Computed values

Task: estimate the HSE06 on r²SCAN geometries result for an O atom (bonded to 1 In, 1 Ga and 1 Zn at 1.83 to 2.02 Å) in amorphous InGaZnO₄ generated with a cooling rate of 3 K/ps (undefected host, quenched structure no. 5) (remark: such values missed their lab check; a learned potential made the glass).
Answer: electric quadrupole coupling constant C_Q of the O-17 nucleus 5.51 MHz